DFT results

At the DD-PBE0 on HSE06 geometries level, Hg on Si's site in 4H-SiC (P63mc) (4H polytype, charge +1, spin 3/2, on the hexagonal site of Si, about C3v symmetry, nucleus: Si with 4 C at 1.86 to 1.89 Å, 1.86 Å from the atom with the most spin, mean of 6 alike) shows a net spin on the atom (in its Voronoi cell) of 0.011 electrons.
According to HSE06, the Nb-F pair (Nb_Hf–F_i) in m-HfO2 (charge -1, spin 1/2, about C1 symmetry, nucleus: Hf with 7 O at 2.05 to 2.26 Å, 3.42 Å from the atom with the most spin) has a net spin on the atom (in its Voronoi cell) of 0.006 electrons and a net d spin on the atom (in its PAW sphere) of 0.006 electrons.